Simulation summary

rev-vdW-DF2 predicts that Ni(iPr-dad)2 adsorbed on Ni(111) (iPr-dad: 1,4-diisopropyl-1,4-diazabutadiene) has a shortest Ni-Ni bond length at the adsorbate/surface interface of 2.58 angstrom.